DFT results

crystal, symmetry, functional, result
AlPbRbTe3, Cmcm, r2SCAN+rVV10, field gradient Vzz (Rb) 0.32 ×10²¹ V/m²; field gradient's asymmetry (Rb) 0.22; quadrupole coupling size (Rb) 1.05 MHz; highest NQR line (Rb) 0.528 MHz; field gradient Vzz (Pb) 10.9 ×10²¹ V/m²; field gradient's asymmetry (Pb) 0.06
GeLa3Te2, C2/c, r2SCAN+rVV10, mean Bader basin volume (La) 24.5 Å³; mean Bader basin volume (Ge) 38.8 Å³; mean Bader basin volume (Te) 42.4 Å³
Rb2Re3S6, C2/c, r2SCAN + SOC, r2SCAN gap with the coupling 1.59 eV
InSSb, Cm, r2SCAN+rVV10, elastic constant (C44) 24.7 GPa; elastic constant (C55) 18.9 GPa; elastic constant (C66) 22.6 GPa; elastic constant (C15) 7.5 GPa; elastic constant (C25) 8.6 GPa; elastic constant (C35) -0.9 GPa